DFT results

LDA predicts that AlSc2N3 (C2/m) (C2/m order with 44% unlike pairs) has a volume of 10 Å³/atom.